With r2SCAN, we obtain for manganese nickel arsenide (MnNi<sub>2</sub>As) (P4/mmm) (remark: doubtful) an E<sub>form</sub> of -0.2 eV per atom.
Calculations on C<sub>10</sub>H<sub>8</sub>Br<sub>2</sub>Fe (P2<sub>1</sub>) with HSE06+D3(BJ) yield a lowest optical phonon frequency at Γ (imaginary shown as negative) of 25.34 cm^-1.
Calculations on Cd<sub>4</sub>GeSiO<sub>8</sub> (P2/m) ((010)-plane biaxial strain: +0.8%) with rev-vdW-DF2 yield a volume of 12 Å^3/atom.
Calculations on Sr<sub>2</sub>AsCl (R-3m) with r2SCAN yield a volume of 31 Å^3/atom.
With LDA, we obtain for sodium indium hydride (Na<sub>2</sub>InH<sub>5</sub>) (P4/mmm) an E<sub>form</sub> of -0.1 eV per atom.
With PBEsol, we obtain for Sc<sub>4</sub>WMn<sub>5</sub> intermetallic (P4/mmm) (collinear AFM, moments changing sign from one (100) plane to the next) a computed E<sub>g</sub> of 0.0 eV.
Calculations on Cu<sub>2</sub>CdSiS<sub>3</sub>Te (Cm) with MS2 (remark: doubtful: it includes the strain energy of another functional's geometry) yield an E<sub>form</sub> of -0.4 eV per atom.
Calculations on C<sub>2</sub>H<sub>6</sub>Cu (P2<sub>1</sub>/c) with rVV10 yield a mean density of states in a window of roughly ±0.4 eV centred on E<sub>F</sub> of 0.095 states/eV per atom.
Calculations on RbCsSc2S4 (P-6m2) with r2SCAN yield a volume of 25 Å^3/atom.
With HSE06, we obtain for Na2ScCrSe4 (P2/m) (spins 120° spiral) a total magnetic moment per atom of 0.0 μ_B/atom.
With r2SCAN, we obtain for cesium lead telluride (Cs<sub>2</sub>PbTe<sub>2</sub>) (Ibam) ((001)-plane biaxial strain: -2.4%) (remark: doubtful) a directionally averaged hole effective mass (harmonic mean) of 0.991 m_0.
Calculations on C<sub>9</sub>H<sub>5</sub>N (P-1) ((001)-plane biaxial strain: +1.5%) with rVV10 yield a computed direct band gap of 2.869 eV.